First-principles data

Formula, System, Method, Remark, Onset of the O K-edge absorption (where the cross-section reaches 0.25 Mb) [eV], Centroid of the O K-edge absorption (over 528 to 548 eV) [eV], Peak energy of the O K-edge absorption (1st of 3 peaks) [eV], Peak energy of the O K-edge absorption (2nd of 3 peaks) [eV], Peak energy of the O K-edge absorption (3rd of 3 peaks) [eV]
non-crystalline InGaZnO₄, "O atom (neighbours Ga at 1.95 Å (which has 4 O), In at 2.15 Å (5 O), In at 2.20 Å (5 O), In at 2.31 Å (5 O)), quenched sample no. 1, free of defects, convolved with a 1 eV broadening function, energies calibrated on the observed peak of ZnO", LAK with a full core hole on r2SCAN geometries, such values missed their lab check; a learned potential made the glass, 532.11, 538.48, 533.6, 541.8, 545.7